formula & space group & system & functional & result \\
\hline
Pb3Zn2Sn3S8 & Cm & on the lattice of Pb3Cd2Sn3S8 & PBEsol & avg. NN distance r$_{NN}$ 2.584 Å; ⟨d⟩ from the Zn site to its 6 NNs 2.786 Å \\
Ti$_{2}$GaN MAX phase & - & +2.25% strain along the [0001] axis, no transverse cell relaxation & r2SCAN & avg. NN distance r$_{NN}$ 2.269 Å; minimum first-shell distance around N 2.088 Å; longest N bond length in the first coordination shell 2.088 Å \\
TiPtGe & No. 129 & +2.25% biaxial strain parallel to (001), zero out-of-plane strain & r2SCAN & avg. NN distance r$_{NN}$ 2.644 Å; minimum first-shell distance around Ti 2.590 Å; longest Ti bond length in the first coordination shell 3.185 Å \\
InGaS$_{3}$ & No. 169 & -4.5% strain along the [0001] axis, no transverse cell relaxation & HSE06 & avg. NN distance r$_{NN}$ 2.306 Å; minimum first-shell distance around Ga 2.251 Å; longest Ga bond length in the first coordination shell 2.293 Å \\
VCoSi & No. 62 & +3% biaxial strain parallel to (010), zero out-of-plane strain & r2SCAN & avg. NN distance r$_{NN}$ 2.354 Å; minimum first-shell distance around Si 2.259 Å; longest Si bond length in the first coordination shell 2.573 Å \\
AlB$_{3}$As$_{4}$ & No. 160 & in the AlB$_{3}$P$_{4}$ lattice & r2SCAN & avg. NN distance r$_{NN}$ 2.021 Å; d$_{avg}$ (As site to first-shell neighbours) 2.019 Å \\
HfNbAg & No. 107 & in the HfZrAg lattice & PBEsol & avg. NN distance r$_{NN}$ 2.975 Å; ⟨d⟩ from the Nb site to its 12 NNs 3.058 Å \\
Nb$_{10}$Pb$_{7}$ & No. 162 & -2.4% biaxial strain parallel to (0001), zero out-of-plane strain & r2SCAN & avg. NN distance r$_{NN}$ 2.831 Å; minimum first-shell distance around Pb 2.815 Å; longest Pb bond length in the first coordination shell 3.701 Å \\
PdCo$_{2}$Sn$_{4}$ & No. 12 & +1.6% biaxial strain parallel to (100), zero out-of-plane strain & r2SCAN & avg. NN distance r$_{NN}$ 2.652 Å; minimum first-shell distance around Sn 2.637 Å; longest Sn bond length in the first coordination shell 3.275 Å \\
InAl$_{5}$As$_{3}$P$_{3}$ & No. 156 & -2.25% strain along the [11$\bar{2}$0] axis, no transverse cell relaxation & HSE06 & avg. NN distance r$_{NN}$ 2.396 Å; minimum first-shell distance around In 2.527 Å; longest In bond length in the first coordination shell 2.607 Å \\
AuPbBi & No. 156 & in the AuSnBi lattice & PBEsol & avg. NN distance r$_{NN}$ 2.811 Å; ⟨d⟩ from the Pb site to its 3 NNs 2.834 Å \\
AlSBr & No. 11 & in the AlSCl lattice & r²SCAN+D3(BJ) & avg. NN distance r$_{NN}$ 2.240 Å; d$_{avg}$ (Br site to first-shell neighbours) 2.223 Å \\
In$_{2}$TeO$_{6}$ & No. 64 & in the Bi$_{2}$TeO$_{6}$ lattice & PBEsol & avg. NN distance r$_{NN}$ 2.067 Å; ⟨d⟩ from the In site to its 5 NNs 2.204 Å \\
Nb2Se3 & P21/m & +4.5% shear strain between [001] and [010] & r2SCAN & avg. NN distance r$_{NN}$ 2.570 Å; minimum first-shell distance around Se 2.516 Å; longest Se bond length in the first coordination shell 3.031 Å \\
Na$_{2}$Fe$_{2}$OSe$_{2}$ & No. 139 & magnetic ordering: 90° spiral & PBEsol & avg. NN distance r$_{NN}$ 2.350 Å \\
MoCu$_{5}$ & No. 65 & in the MoIr$_{5}$ lattice & r2SCAN & avg. NN distance r$_{NN}$ 2.720 Å; ⟨d⟩ from the Cu site to its 12 NNs 2.736 Å \\
MgCu2SiSSe3 & Cm & +1.6% biaxial strain in the (001) plane, other dimensions held & HSE06 & avg. NN distance r$_{NN}$ 2.303 Å; minimum first-shell distance around Cu 2.334 Å; longest Cu bond length in the first coordination shell 2.480 Å \\
Zr$_{4}$Cu & No. 12 & in the Zr$_{4}$Ag lattice & r2SCAN & avg. NN distance r$_{NN}$ 2.880 Å; ⟨d⟩ from the Cu site to its 12 NNs 3.087 Å \\
HfZn$_{3}$Ga$_{3}$ & No. 166 & -1.5% biaxial strain parallel to (0001), zero out-of-plane strain & r2SCAN & avg. NN distance r$_{NN}$ 2.710 Å; minimum first-shell distance around Hf 2.710 Å; longest Hf bond length in the first coordination shell 2.834 Å \\
CuInSn$_{6}$ & No. 148 & -3.6% strain along the [1$\bar{1}$00] axis, no transverse cell relaxation & r2SCAN & avg. NN distance r$_{NN}$ 2.673 Å; minimum first-shell distance around Cu 2.614 Å; longest Cu bond length in the first coordination shell 2.654 Å \\
AgZnGaSe$_{3}$ & No. 8 & +1.5% strain along the [010] axis, no transverse cell relaxation & HSE06 & avg. NN distance r$_{NN}$ 2.459 Å; minimum first-shell distance around Se 2.369 Å; longest Se bond length in the first coordination shell 2.677 Å \\
C$_{2}$N$_{2}$O$_{6}$Se$_{2}$ & No. 15 & in the C$_{2}$N$_{2}$O$_{6}$S$_{2}$ lattice & HSE06+D3 & avg. NN distance r$_{NN}$ 1.435 Å; ⟨d⟩ from the Se site to its 2 NNs 1.585 Å \\
TiFeIrZn & No. 216 & up-up-down-down antiferromagnetic order & PBEsol & avg. NN distance r$_{NN}$ 2.569 Å \\
Mg7Sn & Fm-3m & +3% biaxial strain in the (001) plane, other dimensions held & r2SCAN & avg. NN distance r$_{NN}$ 3.215 Å; minimum first-shell distance around Mg 3.215 Å; longest Mg bond length in the first coordination shell 3.262 Å \\
WNi$_{4}$Al$_{3}$ & No. 139 & +2% strain along the [001] axis, no transverse cell relaxation & r2SCAN & avg. NN distance r$_{NN}$ 2.522 Å; minimum first-shell distance around Al 2.509 Å; longest Al bond length in the first coordination shell 2.958 Å \\
La$_{4}$RhAg$_{3}$ & No. 25 & -2.25% biaxial strain parallel to (100), zero out-of-plane strain & r2SCAN & avg. NN distance r$_{NN}$ 2.910 Å; minimum first-shell distance around La 2.585 Å; longest La bond length in the first coordination shell 3.300 Å \\
Zr$_{2}$Ta$_{2}$NbCo & No. 12 & +2% strain along the [001] axis, no transverse cell relaxation & r2SCAN & avg. NN distance r$_{NN}$ 2.791 Å; minimum first-shell distance around Zr 3.062 Å; longest Zr bond length in the first coordination shell 3.416 Å \\
ErCu2As2 & P-3m1 & on the lattice of UCu2As2 & PBEsol & avg. NN distance r$_{NN}$ 2.494 Å; ⟨d⟩ from the Er site to its 6 NNs 2.862 Å \\
Mg$_{4}$Ta$_{2}$Ni$_{3}$Pd$_{3}$ & No. 123 & in the Mg$_{4}$Ta$_{2}$Pd$_{3}$Pt$_{3}$ lattice & r2SCAN & avg. NN distance r$_{NN}$ 2.718 Å; ⟨d⟩ from the Ni site to its 12 NNs 2.824 Å \\
vacancy-ordered double perovskite Rb$_{2}$SeBr$_{6}$ & - & +2.4% strain along the [111] axis, no transverse cell relaxation & HSE06 & avg. NN distance r$_{NN}$ 2.842 Å; minimum first-shell distance around Rb 3.804 Å; longest Rb bond length in the first coordination shell 3.884 Å \\
ScTaO4 & P21 & +3% shear strain between [100] and [010] & r2SCAN & avg. NN distance r$_{NN}$ 2.014 Å; minimum first-shell distance around O 1.933 Å; longest O bond length in the first coordination shell 2.322 Å \\
Fr$_{3}$Rb$_{2}$AgSbP & No. 160 & in the Fr$_{3}$K$_{2}$AgSbP lattice & r2SCAN & avg. NN distance r$_{NN}$ 3.226 Å; d$_{avg}$ (Rb site to first-shell neighbours) 4.051 Å \\